r2SCAN meta-GGA gives an O atom (bonded to 1 In and 2 Ga; 2.73 Å from the defect) at an O vacancy holding one H (charge +1; as H on metal; the missing O was bonded to 2 Ga and 1 Zn; nearest metals Ga at 1.7 Å, Ga at 1.9 Å, Zn at 2.0 Å, In at 3.2 Å and Zn at 3.4 Å) in amorphous In-Ga-Zn-O (In:Ga:Zn = 1:1:2) (remark: such values missed their lab check; a learned potential made the glass) a ¹⁷O quadrupole coupling C_Q (eQV_zz/h) of 6.26 MHz and an asymmetry parameter η of the electric field gradient tensor of 0.08.
HSE06 on r2SCAN geometries gives an O atom (bonded to 1 In, 1 Ga and 1 Zn; 2.75 Å from the defect) at an O vacancy holding one H (charge -1; as H on metal; the missing O was bonded to 1 Ga and 2 Zn; nearest metals Zn at 1.9 Å, Ga at 2.0 Å, Zn at 2.1 Å, Ga at 2.6 Å and Zn at 2.9 Å) in a-InGaZnO<sub>4</sub> (remark: such values missed their lab check; a learned potential made the glass; metals trap two of the electrons, and in HSE06 such forms are almost never as stable as charge +1; includes a lasting rearrangement of the glass) a ¹⁷O quadrupole coupling C_Q (eQV_zz/h) of 3.51 MHz.
r2SCAN meta-GGA gives an O atom (bonded to 3 Ga; 2.45 Å from the defect) at an O vacancy holding two H (charge 0; as two H on metals; the missing O was bonded to 2 Ga and 2 Zn; nearest metals Zn at 1.8 Å, Ga at 2.0 Å, Ga at 2.1 Å, Zn at 2.3 Å and Ga at 3.3 Å) in amorphous Ga-Zn oxide (Ga:Zn = 5:1) (remark: such values missed their lab check; a learned potential made the glass; the sign means little, as η is near 1) a ¹⁷O quadrupole coupling C_Q (eQV_zz/h) of 6.29 MHz and an asymmetry parameter η of the electric field gradient tensor of 0.91.
HSE06 on r2SCAN geometries predicts that an O atom (of a hydroxyl; neighbours Ga at 2.15 Å (which has 5 O), In at 2.16 Å (5 O); H at 0.967 Å; 0.97 Å from the defect) at interstitial H (charge +1; as a hydroxyl; nearest metals Ga at 2.6 Å, In at 2.6 Å, In at 2.6 Å, In at 3.0 Å and Zn at 3.2 Å) in amorphous In-Ga-Zn-O (In:Ga:Zn = 3:1:1) (remark: such values missed their lab check; a learned potential made the glass) has a ¹⁷O quadrupole coupling C_Q (eQV_zz/h) of -6.80 MHz and an asymmetry parameter η of the electric field gradient tensor of 0.47.
LAK on r2SCAN geometries predicts that an O atom (bonded to 1 In and 3 Zn; to 1 In, 1 Ga and 2 Zn without the defect; 1.92 Å from the defect) at an O vacancy holding two H (charge +2; as one H on metal and a hydroxyl; the missing O was bonded to 1 In and 3 Zn; nearest metals Zn at 1.7 Å, Zn at 2.2 Å, Zn at 2.2 Å, In at 2.5 Å and Zn at 3.0 Å) in amorphous In-Ga-Zn-O (In:Ga:Zn = 2:1:3) (remark: such values missed their lab check; a learned potential made the glass) has a ¹⁷O quadrupole coupling C_Q (eQV_zz/h) of 1.59 MHz.
LAK on r2SCAN geometries predicts that an O atom (bonded to 2 Ga and 1 Zn; 3.99 Å from the defect) at interstitial H (charge -1; as H on metal; nearest metals Zn at 1.8 Å, In at 1.9 Å, Ga at 2.7 Å, In at 3.2 Å and Ga at 3.2 Å) in amorphous In-Ga-Zn-O (In:Ga:Zn = 1:3:2) (remark: such values missed their lab check; a learned potential made the glass; usually not the lowest form at this charge) has a ¹⁷O quadrupole coupling C_Q (eQV_zz/h) of 5.91 MHz.
LAK on r2SCAN geometries predicts that an O atom (bonded to 2 Ga and 2 Zn; 3.36 Å from the defect) at an O vacancy (charge +2; the missing O was bonded to 2 Ga and 2 Zn; nearest metals Zn at 1.6 Å, Zn at 2.1 Å, Ga at 2.4 Å, Ga at 2.9 Å and Zn at 3.1 Å) in amorphous gallium zinc oxide with an atomic Ga:Zn ratio of 1:2 (remark: such values missed their lab check; a learned potential made the glass; includes a lasting rearrangement of the glass) has a ¹⁷O quadrupole coupling C_Q (eQV_zz/h) of -2.61 MHz.
LAK on r2SCAN geometries predicts that an O atom (bonded to 2 In and 1 Ga; 2.97 Å from the defect) at an O vacancy holding one H (charge -1; as H on metal; the missing O was bonded to 1 In, 1 Ga and 1 Zn; nearest metals In at 2.2 Å, In at 2.6 Å, Ga at 3.3 Å, Zn at 3.6 Å and Ga at 3.8 Å) in amorphous In-Ga-Zn oxide (In:Ga:Zn = 2:1:1) (remark: such values missed their lab check; a learned potential made the glass; it may ionize in a larger cell; metals trap two of the electrons, and in HSE06 such forms are almost never as stable as charge +1; includes a lasting rearrangement of the glass) has a ¹⁷O quadrupole coupling C_Q (eQV_zz/h) of 5.26 MHz.
LAK on r2SCAN geometries gives an O atom (bonded to 2 In and 1 Zn at 1.90 to 2.17 Å) in amorphous indium zinc oxide with an atomic In:Zn ratio of 1:2 (melt-quench model no. 2, without defects) (remark: such values missed their lab check; a learned potential made the glass) a ¹⁷O quadrupole coupling C_Q (eQV_zz/h) of 4.23 MHz.
r2SCAN meta-GGA predicts that an O atom (neighbours Zn at 2.03 Å (which has 3 O), Zn at 2.03 Å (5 O), Zn at 2.05 Å (4 O), Zn at 2.10 Å (4 O), Zn at 2.23 Å (5 O); 2.54 Å from the defect) at interstitial H (charge -1; as H on metal; nearest metals Zn at 1.6 Å, Zn at 1.7 Å, Zn at 2.4 Å, Zn at 2.6 Å and Zn at 3.1 Å) in amorphous indium zinc oxide with an atomic In:Zn ratio of 1:5 (remark: such values missed their lab check; a learned potential made the glass; usually not the lowest form at this charge) has a ¹⁷O quadrupole coupling C_Q (eQV_zz/h) of 2.51 MHz and an asymmetry parameter η of the electric field gradient tensor of 0.68.
r2SCAN meta-GGA predicts that an O atom (bonded to 1 In and 2 Ga; 2.31 Å from the defect) at an O vacancy holding two H (charge +2; as one H on metal and a hydroxyl; the missing O was bonded to 1 In and 2 Ga; nearest metals Ga at 1.8 Å, Ga at 1.9 Å, In at 2.4 Å, Ga at 3.4 Å and In at 3.8 Å) in amorphous indium gallium oxide with an atomic In:Ga ratio of 1:1 (remark: such values missed their lab check; a learned potential made the glass) has a ¹⁷O quadrupole coupling C_Q (eQV_zz/h) of 4.31 MHz and an asymmetry parameter η of the electric field gradient tensor of 0.81.
HSE06 on r2SCAN geometries predicts that an O atom (bonded to 3 Ga; 2.88 Å from the defect) at an O vacancy holding one H (charge -1; as H on metal; the missing O was bonded to 3 Ga; nearest metals Ga at 1.3 Å, Ga at 1.8 Å, Ga at 2.5 Å, Ga at 3.0 Å and Ga at 3.1 Å) in a-Ga<sub>2</sub>O<sub>3</sub> (remark: such values missed their lab check; a learned potential made the glass; metals trap two of the electrons, and in HSE06 such forms are almost never as stable as charge +1) has a ¹⁷O quadrupole coupling C_Q (eQV_zz/h) of 5.62 MHz.
r2SCAN meta-GGA predicts that an O atom (bonded to 2 In and 1 Zn; 1.76 Å from the defect) at interstitial H (charge -1; as a hydroxyl; nearest metals Zn at 2.5 Å, Zn at 2.5 Å, In at 2.6 Å, In at 2.9 Å and In at 3.0 Å) in amorphous In-Ga-Zn-O (In:Ga:Zn = 4:2:3) (remark: such values missed their lab check; a learned potential made the glass; it may ionize in a larger cell; metals trap two of the electrons, and in HSE06 such forms are almost never as stable as charge +1) has a ¹⁷O quadrupole coupling C_Q (eQV_zz/h) of 3.26 MHz and an asymmetry parameter η of the electric field gradient tensor of 0.34.
r2SCAN meta-GGA predicts that an O atom (bonded to 3 In and 1 Ga; to 2 In and 1 Ga without the defect; 3.46 Å from the defect) at interstitial H (charge -1; as H on metal; nearest metals In at 1.8 Å, In at 2.0 Å, Ga at 3.3 Å, Ga at 3.4 Å and Ga at 3.5 Å) in amorphous indium gallium oxide with an atomic In:Ga ratio of 3:1 (remark: such values missed their lab check; a learned potential made the glass; usually not the lowest form at this charge; includes a lasting rearrangement of the glass) has a ¹⁷O quadrupole coupling C_Q (eQV_zz/h) of 2.39 MHz and an asymmetry parameter η of the electric field gradient tensor of 0.55.
HSE06 on r2SCAN geometries gives an O atom (bonded to 2 In and 1 Ga at 1.81 to 2.23 Å) in amorphous In-Ga-Zn-O (In:Ga:Zn = 3:1:2) (melt-quench model no. 6, without defects) (remark: such values missed their lab check; a learned potential made the glass) a ¹⁷O quadrupole coupling C_Q (eQV_zz/h) of 5.44 MHz.
r2SCAN with semicore states predicts that an O atom (bonded to 1 In, 1 Ga and 2 Zn at 1.93 to 2.15 Å) in amorphous In-Ga-Zn-O (In:Ga:Zn = 2:2:1) (melt-quench model no. 5, without defects) (remark: such values missed their lab check; a learned potential made the glass) has a ¹⁷O quadrupole coupling C_Q (eQV_zz/h) of -1.61 MHz.